Calculated properties

Compound; Symmetry; Case; Functional; Result
BaLaTiMoO6; C2/m; -; r²SCAN; volume 12.9 Å³/atom
CoTeO3; R-3; -; r2SCAN+U; calculated least direct gap 2.83 eV
CsKTe; Pbca; -; HSE06 under pressure (with r2SCAN's cells and pressures); least direct HSE06 gap's slope with the logarithm of the volume -1.53 eV
CsMg2Zn2P3; P-4m2; -; r²SCAN; "density 3.64 g/cm³; energy above competing phases 6 meV/atom; cohesive energy 2.79 eV/atom"
LaRh2SnSi; P4/nmm; -; r²SCAN; bulk modulus 137 GPa
Mn2GeO4; Fddd; -; r2SCAN+U; net moment 0.00 μB/atom
CsCoO2; C2; transition: Néel; PBE+U linear response; "Curie-Weiss temperature by linear response -1026 K; magnon bandwidth by linear response 163 meV; magnon speed by linear response 52.6 km/s"
CuCrF6; R-3; -; r²SCAN; volume 11.1 Å³/atom